{"compound": "HgTe", "space_group": "F-43m", "system": "(110) surface, 9.4 Å film", "method": "HSE06", "VBM depth below vacuum [eV]": 5.43, "observed": "HgTe (F-43m): ionisation energy = 5.5 eV (photoelectric threshold)"}
{"compound": "TiNbO₄", "space_group": "Cmmm", "system": "neutral Nb vacancy (VNb), 24-atom cell, μi = μi(pure element)", "method": "LDA", "E_form [eV]": 5.65}